When the reaction Ru(Me-amd)2* + O* → Ru(Me-amd)* + CH3NC(CH3)(O)NCH3* on Ru(10-15) (Me-amd: N,N'-dimethylacetamidinate) is calculated with optB88-vdW//rev-vdW-DF2 (remark: this method puts whole depositions too far uphill), the reaction energy (each species adsorbed separately) is 1.02 eV.
When SiH2OH* → SiH2* + OH* on Mo(111) is calculated with rev-vdW-DF2 (remark: not checked against measurements), the reaction energy (each species adsorbed separately) is -0.11 eV.
We ran r2SCAN+rVV10 on the reaction [C4H7O2]* + HfCl4 → Cl* + [C4H7O2]HfCl3 at a full inhibitor layer of butanoic acid (bound by nPrCOOH + OH* → C4H7O2* + H2O; 3.4 per nm²) on amorphous SiO2 with 4.1 OH per nm² (1.45 nm² cell) (remark: not checked against measurements; one patch of a glass that a learned potential made; the slab has a lower form) and found that its reaction energy (from the separated reactants to the adsorbed products) is -1.26 eV.